Formula & System & Functional & Remark & Pseudocubic lattice parameter, shortest axis [Å] & Middle pseudocubic lattice parameter [Å] & Longest pseudocubic lattice parameter [Å] \\
\hline
polar orthorhombic (Pca21) Hf0.5Zr0.5O2 with La on 6.25% of the cation sites and compensating vacancies on 1.56% of the O sites & clamped to the polar phase's (001) plane at -2% biaxial strain, in its own lowest orientation, one quasi-random Hf15Zr15La2O63 cell & DFT-LDA & not checked against measurements & 4.922 & 5.121 & 5.247 \\
nonpolar orthorhombic Pbcn polymorph of HfO$_2$ at an Co cation fraction of 9.38% and a compensating O-vacancy site fraction of 4.69% & fully relaxed, single Hf$_{29}$Co$_3$O$_{61}$ SQS & DFT (PBEsol) & not checked against measurements & 4.906 & 5.195 & 5.685 \\
charge-compensated Gd-doped tetragonal ZrO$_2$ (P42/nmc) with Gd on 6.25% of cation sites and vacancies on 1.56% of O sites & Zr$_{30}$Gd$_2$O$_{63}$ SQS supercell, one configuration, matched to the polar phase's (111) plane at -2% biaxial strain, own lowest-energy orientation & DFT-LDA & not checked against measurements & 5.026 & 5.040 & 5.099 \\
Ce-doped orthorhombic Pbcn Hf$_{0.5}$Zr$_{0.5}$O$_2$ with 6.25% of cation sites doped & Hf$_{15}$Zr$_{15}$Ce$_2$O$_{64}$ SQS supercell, one configuration, matched to the polar phase's (001) plane at -2% biaxial strain, own lowest-energy orientation & DFT (PBEsol) & not checked against measurements & 4.960 & 5.155 & 5.715 \\
non-polar orthorhombic (Pbcn) HfO2 with Zr on 75% of the cation sites, with the dopants filling adjacent cation planes in turn, normal to the polar phase's b axis & Zr$_{24}$Hf$_8$O$_{64}$ periodic cell, no epitaxial constraint, relaxed lattice & r2SCAN+rVV10 & - & 4.980 & 5.201 & 5.675 \\
antipolar Pbca polymorph of HfO$_2$ with cerium on 12.5% of the metal sites (each cation plane normal to the polar phase's b axis filled before the adjacent one is started) & Hf$_{28}$Ce$_4$O$_{64}$ periodic cell, no epitaxial constraint, relaxed lattice & r2SCAN+rVV10 & - & 5.057 & 5.101 & 5.255 \\
charge-compensated Be-doped tetragonal HfO$_2$ (P42/nmc) with Be on 6.25% of cation sites and vacancies on 3.12% of O sites & fully relaxed, single Hf$_{30}$Be$_2$O$_{62}$ SQS & DFT-LDA & not checked against measurements; the tetragonal cell is distorted, and is tetragonal only on average & 5.002 & 5.022 & 5.082 \\
m-phase ZrO$_2$ (P21/c) containing aluminum at 12.5% and molybdenum at 6.25% of all cations & fully relaxed, single Zr$_{26}$Al$_4$Mo$_2$O$_{64}$ SQS & r2SCAN+rVV10 & not checked against measurements; the monoclinic phase is strongly distorted & 5.087 & 5.097 & 5.343 \\
antipolar orthorhombic (Pbca) HfO2 with Zr on 25% of the cation sites, with the dopants filling adjacent cation planes in turn, normal to the polar phase's c axis & Hf$_{24}$Zr$_8$O$_{64}$ periodic cell, no epitaxial constraint, relaxed lattice & r2SCAN+rVV10 & - & 5.002 & 5.057 & 5.229 \\
m-phase ZrO$_2$ (P21/c) containing strontium at 3.12% and tungsten at 3.12% of all cations & fully relaxed, single Zr$_{30}$SrWO$_{64}$ SQS & r2SCAN+rVV10 & not checked against measurements & 5.137 & 5.243 & 5.281 \\
P21/c monoclinic phase of HfO$_2$ with In dopants at 6.25% of cation sites and charge-neutralizing O vacancies at 1.56% of sites & Hf$_{30}$In$_2$O$_{63}$ SQS supercell, one configuration, matched to the polar phase's (001) plane at +2% biaxial strain, own lowest-energy orientation & r2SCAN meta-GGA & not checked against measurements & 5.135 & 5.140 & 5.353 \\
antipolar orthorhombic (Pbca) HfO2 with Mg on 3.12% of the cation sites and compensating vacancies on 1.56% of the O sites & clamped to the polar phase's (001) plane at -3% biaxial strain, in its own lowest orientation, one quasi-random Hf31MgO63 cell & r2SCAN+rVV10 & not checked against measurements & 4.865 & 5.066 & 5.261 \\